Calculated properties

crystal & symmetry & theory & remark & result \\
\hline
Cs3NpO2Cl4 & C2/c, no. 15 & HSE06 & - & calculated least direct gap 4.07 eV \\
SrPaCl6 & C2/m, no. 12 & r²SCAN+rVV10 & - & calculated least direct gap 1.23 eV; calculated band gap with spin-orbit coupling 1.02 eV \\
carbon tetrachloride phase III & - & HSE06 & - & calculated least direct gap 5.95 eV; calculated band gap with spin-orbit coupling 5.88 eV \\
Nd6WO12 & R-3 & HSE06 & 4f levels left out & calculated least direct gap 4.46 eV; calculated band gap with spin-orbit coupling 4.28 eV; calculated least direct gap with spin-orbit coupling 4.33 eV \\